First-principles data

| crystal | system | method | Bader charge of the Ni atom [e] | total Bader charge of the ligands [e] | outward displacement of the Ni atom [Å] | length of the Ni atom's shortest bond to the surface [Å] | number of the Ni atom's remaining bonds to the surface |
|---|---|---|---|---|---|---|---|
| clean NiO(100) surface | top Ni atom (originally bonded to 5 O) carrying 2 acnac (the surface has 2 H on its O atoms; acnac = 4-iminopent-2-en-2-olate), 1.38 nm² cell | r²SCAN+rVV10 | 1.25 | -1.30 | 2.06 | 1.99 | 1 |
| NiCl2 surface with (10-14) orientation | top Ni atom (originally bonded to 5 Cl) carrying 1 SCH3 (the surface has 1 Cl fewer), 1.44 nm² cell | r²SCAN+rVV10 | 1.05 | -0.31 | -0.02 | 2.30 | 4 |